Compound; Case; Method; Remark; Lowest eigenvalue of the elastic dipole tensor in charge state 0 (positive for lattice expansion) [eV]; Median of the three elastic dipole tensor eigenvalues for the defect with charge 0 (positive when the crystal tends to expand) [eV]; Elastic dipole tensor, max. principal value (q = 0, > 0 for expansion) [eV]
GaN (gallium nitride); silicon incorporated on the gallium sublattice complexed with cadmium incorporated on the gallium sublattice, ground-state configuration in each charge state; r²SCAN; not checked against measurements; 2.6; 3.0; 5.1
corundum (alumina); zirconium incorporated on the aluminum sublattice complexed with magnesium incorporated on the aluminum sublattice, ground-state configuration in each charge state; HSEsol; not checked against measurements; 19.9; 23.7; 25.9